Computed values

trigonal TaW4MoAs6 in P3m1, ε = +1.6% along [0001], all other strain components zero / PBEsol / density of electronic states g(E) within roughly 0.4 eV on either side of the Fermi level 0.968 states/eV per atom / E_strain 5.100 meV atom⁻¹ / uniaxial stress (tension positive) 6.086 GPa
orthorhombic Cu3AsTe4 in Pmn2_1, +1.5% biaxial strain parallel to (001), zero out-of-plane strain / PBEsol / density of electronic states g(E) within roughly 0.4 eV on either side of the Fermi level 0.468 states/eV per atom / E_strain 4.631 meV atom⁻¹ / average in-plane normal stress (+ tensile, − compressive) 1.924 GPa